Q: What does DFT-r2SCAN give for InVSi₂O₆ (No. 15)?
A: The maximum local spin moment is 1.940 μ_B.